First-principles data

Li3Pu2HfSe6 (space group C2/m) by DFT-r2SCAN => computed band gap E_g 0.00 eV